HSE predicts that AuBa2P2 in C2/m has a calculated E_g (direct) of 0.20 eV, a calculated band gap in the presence of spin-orbit coupling of 0.32 eV and a calculated minimum direct band gap with spin-orbit coupling of 0.37 eV. HSE gives FeNiRbF6 in P312 a calculated E_g (direct) of 4.81 eV. r²SCAN gives CaScPuO6 in P-31c a calculated E_g (direct) of 1.96 eV and a calculated band gap in the presence of spin-orbit coupling of 1.57 eV. HSE predicts that V2MnSe2S2 in C2/m has a calculated E_g (direct) of 1.49 eV.